Calculations on SiH₃N(CH₃)₂* → SiH₂N(CH₃)₂* + H* on the Si-terminated MnP-type RhSi(011) surface (b < a < c setting) with 12.6 Si nm⁻² preadsorbed (1.58 nm² surface supercell) with rev-vdW-DF2 (remark: the search may have missed a lower arrangement of the layer) yield a stretched Si-H bond length in the TS geometry (bond breaking) of 1.62 angstrom, an imaginary frequency of the transition state (magnitude, rigid slab) of 159 cm^-1, a net Bader charge of the adsorbate at the transition state of -0.37 e and a ZPE(TS) − ZPE(reactant state) of -0.08 eV.
With rev-vdW-DF2, we obtain for the surface step SiH₂OC(CH₃)(CHC(CH₃)(O))* → SiHOC(CH₃)(CHC(CH₃)(O))* + H* on the Ir(100) surface (remark: the saddle is mainly another motion than the bond's breaking) a stretched Si-H bond length in the TS geometry (bond breaking) of 1.52 angstrom, an imaginary frequency of the transition state (magnitude, rigid slab) of 209 cm^-1, a net Bader charge of the adsorbate at the transition state of 0.02 e and a ZPE(TS) − ZPE(reactant state) of -0.04 eV.
Calculations on Si₂H₆* → SiH₃SiH₂* + H* on Ru(0001) already carrying 11.8 × 10¹⁴ F adatoms/cm² (1.02 nm² surface supercell) with rev-vdW-DF2 (remark: the barrier may be too high, as the path starts above the reactants' lowest state; an earlier saddle may be higher) yield a stretched Si-H bond length in the TS geometry (bond breaking) of 2.36 angstrom, an imaginary frequency of the transition state (magnitude, rigid slab) of 164 cm^-1, a net Bader charge of the adsorbate at the transition state of 0.69 e and a ZPE(TS) − ZPE(reactant state) of -0.04 eV.
With rev-vdW-DF2, we obtain for the reaction SiH4* → SiH3* + H* on Si-terminated CoSi2(111) precovered with 1.3 iPr-amd per nm² (1.49 nm² cell, iPr-amd: N,N'-diisopropylacetamidinate) a stretched Si-H bond length in the TS geometry (bond breaking) of 1.54 angstrom, an imaginary frequency of the transition state (magnitude, rigid slab) of 127 cm^-1, a net Bader charge of the adsorbate at the transition state of -0.04 e and a ZPE(TS) − ZPE(reactant state) of -0.04 eV.